Simulation summary

TiHf (Pmm2) (uniaxial [100] strain of +2%) was studied in optB88-vdW, where its theoretical band gap equals 0.00 eV. Within LDA, Pb3S2Se (P-3m1) (+1.6% biaxial strain in the (0001) plane, other dimensions held) (remark: doubtful: the gap is so narrow that the bands may be crossed or inverted) is found to have a theoretical band gap of 0.07 eV. AlN was studied in HSE03, where its theoretical band gap equals 5.29 eV. In experiments on AlN (P63mc), the band gap is 6.3 eV (wurtzite, 298 K). Zn2PCl (P3m1) (+3% biaxial strain in the (0001) plane) was studied in PBE+D3, where its theoretical band gap equals 0.00 eV. Within HSE06@PBE, In4Te2SeS (P3m1) is found to have a theoretical band gap of 0.74 eV. Within r2SCAN, zincblende CuBr ((111) in-plane biaxial strain of +2%, no out-of-plane cell relaxation) is found to have a theoretical band gap of 0.82 eV. Measurements on unstrained CuBr (cubic, F-43m) find a band gap of 2.94 eV (300 K, direct). cubic perovskite KZnF3 was studied in GW (G0W0 from PBE), where its theoretical band gap equals 7.58 eV. marcasite-type FeP2 was studied in GW (G0W0 from PBE), where its theoretical band gap equals 0.55 eV. Experiment gives it a band gap of 0.4 eV (C18).